We ran DFT-LDA on Pd4Pt2Ge3 in Amm2 (remark: doubtful: it includes the strain energy of another functional's geometry) and found that its mixing energy relative to Pt2Ge and Pd2Ge in the P-62m structure is -28.12 meV atom⁻¹.